Compound, Case, Functional, Remark, Result
Si dangling bond (backed by three O) with added S near the interface of SiO2 on Si0.75Ge0.25(110) strained to Si, "a-SiO2 side of interface 2, d = 4.3 Å", hybrid DFT (HSE06), one site in one model; a lower structure may be missing; this method missed its lab check, (0/-1) charge transition level above the VBM of Si0.75Ge0.25 0.38 eV
Ge vacancy near the interface of pseudomorphic Si on Si0.75Ge0.25(001), "depth in Si0.75Ge0.25 = 7.5 Å relative to interface 1, first-shell neighbours 2×Ge, 2×Si", DFT (r2SCAN), one site in one model; one charge is only metastable; includes a wider rearrangement of the stack; the same calculation in HSE06 missed its lab check, (+2/+1) charge transition level above the VBM of Si0.75Ge0.25 -0.19 eV; (+1/0) charge transition level above the VBM of Si0.75Ge0.25 -0.03 eV